First-principles data

Within PBEsol+DMFT, monoclinic CrTi2HfC4 (Cm, No. 8) is found to have a largest persistent d-electron local moment in the paramagnet of 0.966 μB, a max. instantaneous d moment of 2.097 μB and a quasiparticle mass enhancement of 1.839. Within PBEsol+DMFT, tetragonal Ti2Cd (I4/mmm, No. 139) is found to have a largest persistent d-electron local moment in the paramagnet of 0.122 μB, a max. instantaneous d moment of 1.698 μB and a quasiparticle mass enhancement of 1.202. orthorhombic RuRhCo (Pmm2, No. 25) was studied in PBEsol+DMFT, where its largest persistent d-electron local moment in the paramagnet equals 0.709 μB, its max. instantaneous d moment equals 1.660 μB and its quasiparticle mass enhancement equals 1.641. orthorhombic HfZrTi2Ir2 (Imm2, No. 44) (1 + 1 superlattice) was studied in PBEsol+DMFT, where its largest persistent d-electron local moment in the paramagnet equals 0.129 μB, its max. instantaneous d moment equals 1.599 μB and its quasiparticle mass enhancement equals 1.081. Within PBEsol+DMFT, Fe6SiGe (P-4m2) (2 + 2 superlattice) is found to have a largest persistent d-electron local moment in the paramagnet of 1.357 μB, a max. instantaneous d moment of 2.131 μB and a quasiparticle mass enhancement of 3.075. monoclinic Ir2NiPtCu6 (Pm, No. 6) was studied in PBEsol+DMFT, where its largest persistent d-electron local moment in the paramagnet equals 0.191 μB, its max. instantaneous d moment equals 1.013 μB and its quasiparticle mass enhancement equals 1.161. Within PBEsol+DMFT, trigonal ZrNiAuAl (P-3m1, No. 164) is found to have a largest persistent d-electron local moment in the paramagnet of 0.069 μB, a max. instantaneous d moment of 1.024 μB and a quasiparticle mass enhancement of 1.098. Within PBEsol+DMFT, cubic TaCoNiAl (F-43m, No. 216) (1 + 1 superlattice) is found to have a largest persistent d-electron local moment in the paramagnet of 0.365 μB, a max. instantaneous d moment of 1.441 μB and a quasiparticle mass enhancement of 1.408.